Computed values

PET-OMat-S (machine-learned potential) predicts that LiCuClBr [Pm] (1 + 1 superlattice) has a B0 of 32 GPa.
SevenNet-0 (machine-learned potential) gives MgNa2GeO4 [#12] a B0 of 108 GPa.